{"compound": "AsFCl2", "space_group": "Cm, No. 8", "system": "at a pressure of 4 GPa", "method": "optB88-vdW", "electron effective mass [m_e]": 0.67}
{"compound": "LaCuCdAs2", "space_group": "P3m1, No. 156", "method": "HSE06 hybrid DFT", "electron effective mass [m_e]": 0.26}